DFT results

PBE+D3(BJ) run on VPBr (P6₃mc), freestanding sheet, number of layers: 2 finished: average nearest-neighbor distance ⟨dNN⟩ = 2.424 Å, vertical distance between the top and bottom atoms = 9.041 Å, average layer spacing d_avg = 5.902 Å
DFT-PBE run on (0 0 1)-oriented rock-salt potassium fluoride surface, t_film = 10.8 Å finished: average nearest-neighbor distance ⟨dNN⟩ = 2.684 Å, film thickness (nucleus to nucleus) = 8.117 Å, shortest interatomic distance d_min = 2.680 Å
DFT-PBE run on WMoGe2Si2 (Amm2), (010) surface, 9.3 Å film finished: average nearest-neighbor distance ⟨dNN⟩ = 2.558 Å, film thickness (nucleus to nucleus) = 7.436 Å, shortest interatomic distance d_min = 2.532 Å
DFT-PBEsol run on ZrV2CN2 (P3m1), (11-20) surface, 4.5 Å film finished: average nearest-neighbor distance ⟨dNN⟩ = 1.994 Å, film thickness (nucleus to nucleus) = 3.193 Å, shortest interatomic distance d_min = 1.904 Å
DFT-PBEsol run on (1 1 1)-oriented L12 AuTi₃ surface, t_film = 13.9 Å finished: average nearest-neighbor distance ⟨dNN⟩ = 2.818 Å, film thickness (nucleus to nucleus) = 11.57 Å, shortest interatomic distance d_min = 2.805 Å
DFT-PBEsol run on zinc thiogallate (ZnGa₂S₄), (101) thin film, film thickness ~9 Å, plane indexed on the ordered lattice, Te replacing the outermost S atoms finished: average nearest-neighbor distance ⟨dNN⟩ = 2.297 Å, vertical distance between the top and bottom atoms = 9.300 Å, separation between a replacement atom and the closest atom in the rest of the thin film = 2.465 Å
DFT-PBE run on ordered Mg₀.₂Zn₀.₈S, (112̄0) thin film, film thickness ~8 Å, plane indexed on the ordered lattice, Te replacing the outermost S atoms finished: average nearest-neighbor distance ⟨dNN⟩ = 2.399 Å, vertical distance between the top and bottom atoms = 7.416 Å, separation between a replacement atom and the closest atom in the rest of the thin film = 2.563 Å
DFT-PBE run on TiRuO4 (Cmmm), (010) surface, 10.0 Å film finished: average nearest-neighbor distance ⟨dNN⟩ = 1.924 Å, film thickness (nucleus to nucleus) = 9.212 Å, shortest interatomic distance d_min = 1.824 Å
DFT-PBEsol run on CoF2 (P42/mnm), (100) surface, 4.6 Å film finished: average nearest-neighbor distance ⟨dNN⟩ = 1.948 Å, film thickness (nucleus to nucleus) = 4.171 Å, shortest interatomic distance d_min = 1.938 Å
DFT-PBE run on Li3As (Fm-3m), (110) surface, 10.8 Å film finished: average nearest-neighbor distance ⟨dNN⟩ = 2.571 Å, film thickness (nucleus to nucleus) = 8.961 Å, shortest interatomic distance d_min = 2.498 Å
DFT-PBEsol run on FeNiB2 (Pmn21), (100) surface, 7.7 Å film (remark: doubtful) finished: average nearest-neighbor distance ⟨dNN⟩ = 1.932 Å, film thickness (nucleus to nucleus) = 6.168 Å, shortest interatomic distance d_min = 1.797 Å
DFT-PBE run on (112̄0)-oriented C₃Si₅ surface (R3m), t_film = 6.4 Å finished: average nearest-neighbor distance ⟨dNN⟩ = 1.837 Å, film thickness (nucleus to nucleus) = 6.514 Å, shortest interatomic distance d_min = 1.362 Å